Calculated properties

transition-state theory on r²SCAN+rVV10 run on amorphous SiO2 with a methylated surface, used as a model of SiOCH, having 2.8 Si-CH3 and 1.4 OH per square nanometer, reaction O-H* + HfCp(NMe2)3 → O-Hf(NMe2)3* + CpH (HfCp(NMe2)3 = (cyclopentadienyl)tris(dimethylamido)hafnium), 1.45 nm² supercell, gas pressure 10 Pa (remark: this method missed its lab check on sticking probabilities; one patch of a glass that a learned potential made; the slab may have a lower form; with estimated vibrations) finished: log10 of the site-normalised net rate (s⁻¹) at 150 °C, parallel reactions not considered = -4.8, log10 of the site-normalised net rate (s⁻¹) at 250 °C, parallel reactions not considered = -4.5, log10 of the site-normalised net rate (s⁻¹) at 350 °C, parallel reactions not considered = -4.3, log10 of the site-normalised net rate (s⁻¹) at 450 °C, parallel reactions not considered = -4.1